Compound	Space group	Case	Functional	Remark	Np↑ − Np↓ in the atom's PAW sphere [electrons]
HfO2	Pca21	Ti on Hf's site next to Zr on Hf's site, charge +1, spin 1/2, about C1 symmetry, nucleus: O with 1 Ti at 1.88 Å, 1 Hf at 2.22 Å and 1 Zr at 2.51 Å, 2.3 Å from the atom with the most spin	HSE06	a lower, rearranged state exists; the electron may be partly the host's own	0.290
alpha-quartz SiO2	P3221	N on O's site next to interstitial Na, charge -1, spin 1/2, about C1 symmetry, nucleus: O with 2 Si at 1.63 Å, 4.08 Å from the atom with the most spin	HSE06	this charge is never the stable one	0.003
wurtzite AlN	P6_3mc, No. 186	N_i–Sc_Al, charge +1, spin 1, about Cs symmetry, nucleus: N with 1 N at 1.26 Å, 2 Al at 1.91 Å and 1 Sc at 2.44 Å, part of the defect, 1.26 Å from the atom with the most spin	HSE06	-	0.458
α-Al2O3	-	Ca_Al–C_Al, charge -1, spin 1/2, about C1 symmetry, nucleus: O with 1 C at 1.35 Å and 2 Al at 1.89 to 2.08 Å, 1.35 Å from the atom with the most spin	HSE06	-	0.042
m-ZrO2	-	Mn_Zr, charge +1, spin 2, about C1 symmetry, nucleus: O with 1 Mn at 2.05 Å and 2 Zr at 2.36 to 2.37 Å, 2.05 Å from the atom with the most spin	HSE06	-	0.678
BN	F-43m	O on N's site next to a vacancy of B, charge -1, spin 1/2, about Cs symmetry, nucleus: N with 4 B at 1.56 to 1.59 Å, 2.44 Å from the atom with the most spin, mean of 2 alike	HSE06	-	0.030
wurtzite GaN	P6_3mc, No. 186	Mn_Ga–Ge_Ga, charge +1, spin 2, about C1 symmetry, nucleus: N with 1 Mn at 1.92 Å and 3 Ga at 1.97 Å, 1.92 Å from the atom with the most spin	HSE06	-	-0.084
HfZrO4	Pc, No. 7	V_O–Ta_Hf, polar orthorhombic phase, Hf and Zr in alternate (001) planes, charge 0, spin 1/2, on the O site with 2 Hf and 2 Zr at a mean 2.19 Å, about C1 symmetry, nucleus: O with 2 Zr at 2.02 to 2.18 Å and 1 Hf at 2.08 Å, 3.5 Å from the atom with the most spin	HSE06	-	0.011